Simulation summary

| compound | symmetry | case | theory | electron affinity (EA) [eV] |
|---|---|---|---|---|
| Cu2 O3 Si1(100) slab | Imm2, orthorhombic | top layer Cu2 O3 Si1, then Cu2 O3 Si1, from the bulk band edges | HSE06 | 4.58 |